Simulation summary

1. bare Ru(0001) vs. a-HfO<sub>2</sub> (6.7 OH/nm²), initial uptake of bis(ethylcyclopentadienyl)ruthenium after the inhibitor butylphosphonic acid (100 Pa; a full layer wherever it stays), precursor pressure of 10 Pa: transition-state theory on optB88-vdW//r²SCAN+rVV10 (no better than guessing on published processes) (remark: r2SCAN+rVV10 missed its lab check on sticking probabilities; first steps on ideal surfaces, not a film's selectivity; one patch of a glass that a learned potential made; this approach missed its lab check on selectivity; uptake on HfO2 is rough; uptake on Ru(0001) may be too low) log10 of the uptake rate ratio of Ru(0001) to HfO<sub>2</sub> at 150 °C -56.4, log10 of the uptake rate ratio of Ru(0001) to HfO<sub>2</sub> at 250 °C -45.6